crystal & space group & system & theory & solar-to-electric conversion efficiency [%] & V$_{oc}$ under sunlight [V] & short-circuit current density J$_{sc}$ normalized to solar irradiance [mA/W] & J–V curve fill factor under solar irradiation [%] \\
\hline
Sr$_{3}$AsN & Pnma & light: sun, lifetime: 1, gap: HSE06, bands: semilocal & a photovoltaic cell's simulation (drift-diffusion, with HSE06's gap and AMSET on r2SCAN's bands) & 14.3 & 0.86 & 216 & 77 \\